{"compound": "monoclinic CuGaOS", "space_group": "P21/c", "method": "M06-HF", "calculated direct band gap [eV]": 7.574, "median of the optical transition energies [eV]": 14.11}
{"compound": "B19 TiAu", "space_group": "Pmma", "system": "under uniaxial strain of +1.5% in the [010] direction", "method": "PET-OMat-S (machine-learned potential)", "energy relative to the unstrained structure [meV per atom]": 0.700, "uniaxial stress σ (positive in tension) [GPa]": 0.938}
{"compound": "rhombohedral Si7Ge2Sn5", "space_group": "R3m", "system": "at a pressure of 3 GPa", "method": "HSE06", "calculated bandgap energy [eV]": 0.51}
{"compound": "Ca2TaPt4Si3", "space_group": "P-4m2", "method": "HSE06", "volume [A^3/atom]": 17.9}
{"compound": "zincblende cadmium sulfide", "system": "+3% uniaxial deformation along [110], cell otherwise fixed", "method": "PBE0", "calculated direct band gap [eV]": 2.510, "measured": "unstrained CdS (sphalerite, F-43m): band gap 2.42 eV (298 K)"}
{"compound": "tetragonal HgAl2Te4", "space_group": "P-42m", "method": "r2SCAN", "volume [A^3/atom]": 32.8}
{"compound": "monoclinic Pb5HgS6", "space_group": "C2/m", "system": "(001)-plane biaxial strain: -0.8%", "method": "HSE06", "conduction-band effective mass [mₑ]": 0.22}
{"compound": "GaAl2PAs2", "space_group": "Imm2", "method": "GFN1-xTB (tight binding)", "volume [A^3/atom]": 22.1}
{"compound": "tetragonal Ru4CoAu4", "space_group": "I4/mmm", "method": "MS0", "average DOS within approximately ±0.2 eV of the Fermi level [states/eV per atom]": 0.769, "spin polarization ratio near the Fermi energy [%]": -8.23, "largest on-site spin moment [Bohr magnetons]": 2.376}
{"compound": "BaSiBr6", "space_group": "Fm-3m", "method": "HSE06", "volume [A^3/atom]": 43.5}
{"compound": "monoclinic C10H4As2S2", "space_group": "P21/c", "method": "r²SCAN+D4", "conduction-band effective mass [mₑ]": 2.44}
{"compound": "monoclinic Y4Si5Ge", "space_group": "C2/m", "system": "+1% uniaxial deformation along [001], cell otherwise fixed", "method": "r2SCAN", "average DOS within approximately ±0.2 eV of the Fermi level [states/eV per atom]": 0.261, "energy relative to the unstrained structure [meV per atom]": 0.858, "uniaxial stress σ (positive in tension) [GPa]": 1.247}
{"compound": "In4Al2Sb3As3", "space_group": "P-4m2", "system": "+2.4% biaxial strain in the (001) plane", "method": "TASK", "threshold energy for strong absorption (10 per micrometer) [eV]": 2.100, "R(589 nm) [%]": 32.01, "refractive index n (λ = 193 nm)": 1.358, "Im(ñ) at 193 nm": 2.415}
{"compound": "Ni2Ir4GaAl", "space_group": "P4/mmm", "method": "PBEsol", "average DOS within approximately ±0.2 eV of the Fermi level [states/eV per atom]": 1.083, "spin polarization ratio near the Fermi energy [%]": -20.79, "largest on-site spin moment [Bohr magnetons]": 0.732, "orbital moment of the most magnetic element [Bohr magnetons]": 0.004, "shear modulus (VRH average) [GPa]": 83.34, "aggregate Young's modulus Y (VRH) [GPa]": 225.9}
{"compound": "rhombohedral Pt6Ga8Si", "space_group": "R-3", "method": "PET-MAD-S 1.6 (machine-learned potential)", "C44 [GPa]": 49.98, "Poisson's ratio from the Hill-averaged bulk and shear moduli": 0.363, "aggregate compressional wave velocity VP [km s⁻¹]": 4.089, "polycrystalline transverse sound velocity [km s⁻¹]": 1.896, "Debye temperature derived from elastic moduli [K]": 251.0}
{"compound": "Pb4P5N3", "space_group": "R3", "method": "HSE06", "remark": "doubtful: it includes the strain energy of another functional's geometry", "formation enthalpy [eV atom⁻¹]": 0.32}
{"compound": "cubic Rb2CaHgF6", "space_group": "Fm-3m", "method": "rMS-RPBEl", "volume [A^3/atom]": 19.9}
{"compound": "tetragonal Sc5Fe4Cu", "space_group": "P4/mmm", "method": "PBEsol", "average DOS within approximately ±0.2 eV of the Fermi level [states/eV per atom]": 1.056, "spin polarization ratio near the Fermi energy [%]": -45.24, "largest on-site spin moment [Bohr magnetons]": 1.048}
{"compound": "Ag3Sn", "space_group": "P63/mmc", "method": "SCAN+rVV10", "calculated bandgap energy [eV]": 0.00, "measured": "Ag3Sn (Pmmn): band gap 0 eV (a metal, no gap)"}
{"compound": "monoclinic Ag2Sb2MnSe6", "space_group": "C2", "system": "C2-type order, 44% pairs of dissimilar atoms", "method": "r²SCAN+rVV10", "net magnetization [Bohr magnetons per atom]": 0.35}
{"compound": "tetragonal TiCoPtAl", "space_group": "I-4m2", "method": "PBEsol", "Debye temperature derived from elastic moduli [K]": 387.9}
{"compound": "Ge4SiC", "space_group": "P3m1", "method": "HSE06", "calculated bandgap energy [eV]": 0.00}
{"compound": "orthorhombic Au2ZnGeSe4", "space_group": "Pmn21", "method": "PET-OMAD-S (machine-learned potential)", "bulk modulus [GPa]": 35}
{"compound": "orthorhombic NbTa2Ge2Si4", "space_group": "Fmm2", "method": "PBEsol", "remark": "without LO-TO splitting", "highest Γ-point phonon frequency [cm-1]": 336}